amorphous Nb17Zr17Te66 oxide; r2SCAN+rVV10 (remark: a learned potential made the glass); volumetric mass density 5.223 g/cm3; Young's modulus E 54.4 GPa; cation coordination number (mean) 4.63; average bond length 1.992 Å; formation energy per atom (E<sub>form</sub>) -1.86 eV atom⁻¹
non-crystalline Fe<sub>52</sub>P<sub>22</sub>Co<sub>18</sub>B<sub>8</sub>; r²SCAN (remark: a learned potential made the glass); volumetric mass density 7.053 g/cm3; mean coordination 11.5; average bond length 2.482 Å; formation energy per atom (E<sub>form</sub>) -0.128 eV atom⁻¹
amorphous Zr94Al6 oxide; r2SCAN+rVV10 (remark: a learned potential made the glass); volumetric mass density 5.402 g/cm3; Young's modulus E 143 GPa; cation coordination number (mean) 6.47; average bond length 2.120 Å; formation energy per atom (E<sub>form</sub>) -3.64 eV atom⁻¹
In<sub>2</sub>O<sub>3</sub>-MgO glass (molar ratio 78.6:21.4); r2SCAN+rVV10 (remark: a learned potential made the glass); volumetric mass density 6.601 g/cm3; Young's modulus E 116 GPa; cation coordination number (mean) 5.54; average bond length 2.151 Å; formation energy per atom (E<sub>form</sub>) -1.89 eV atom⁻¹